Formula & Symmetry & Case & Method & Energy of substitution [eV] \\
\hline
NiAgCu$_{2}$ & P4/mmm, #123 & substitutional Au on the Ni site (Au$_\text{Ni}$), 1 in every 8 substituted & r2SCAN & -0.24 \\
RhBO$_{3}$ & R$\bar{3}$c, #167 & substitutional Pt on the Rh site (Pt$_\text{Rh}$), 1 in every 8 substituted & PBEsol & 1.98 \\